Calculated properties

Ba9Sc2Hf6O23F2 [I-4m2] / DFT-r2SCAN / particle elongation (Gibbs–Wulff construction) 1 / degree of flatness of the equilibrium particle shape 2.03 / Wulff area fraction of the main facet family 50 % / Wulff-averaged surface energy 0.87 J/m2 / E_form (5 nm NP) -3.507 eV/atom
(21-31)-oriented AlB2-type GdB2 surface / DFT-r2SCAN / surface energy 1.8 J/m2
(01-1)-oriented Cd15Zn16AlPTe31 surface [P1, no. 1] / DFT-r2SCAN / surface energy 0.3 J/m2
Li5Ta24Se49 [P3m1] / r2SCAN+rVV10 / ρ_calc 7.98 g cm⁻³ / energy above the convex hull of competing phases 13 meV/atom / cohesive energy 5.35 eV/atom / DOS at EF 0.36 per eV per atom
Nb6Si2O11 [P-3m1, no. 164] / DFT-r2SCAN / modulus of elasticity in shear 120 GPa / elastic modulus 305 GPa
LaCuOS [P4/nmm] / DFT-r2SCAN / ρ_calc 6.17 g cm⁻³ / energy above the convex hull of competing phases -22 meV/atom / cohesive energy 5.67 eV/atom [experiment: density = 6.14 g/cm³ (measured density)]
SrZn15S16 [Pm] / DFT-PBEsol / V/N 20 Å3/atom
Ni23Ge6Se4 [Amm2, no. 38] / r2SCAN+rVV10 / energy above the convex hull of competing phases 11 meV/atom / DOS at EF 0.35 per eV per atom
Ag4CdGe2S7 [Cc, no. 9] / DFT-r2SCAN / modulus of elasticity in shear 15 GPa / elastic modulus 41 GPa
(01-12)-oriented Mo3Te3I surface [R-3, no. 148] / DFT-r2SCAN / surface energy 0.3 J/m2
NiV11O18 [P1, no. 1], neutral O vacancy, O-rich / DFT-r2SCAN / formation energy E_f 5.2 eV
(010)-oriented ZnWO4 surface [P2/c, no. 13] / DFT-r2SCAN / VBM depth below vacuum 7.5 eV